Computed values

| Compound | Space group | Functional | Formation enthalpy [eV per atom] |
|---|---|---|---|
| Tm3Co11B4 | P6/mmm | r2SCAN meta-GGA | -0.33 |
| IrPtBe2 | Fm-3m | r2SCAN meta-GGA | -0.74 |